Computed values

C15 Zn2Mg; HSE06 hybrid DFT; density of states within about 0.2 eV of the Fermi level 0.204 states/eV per atom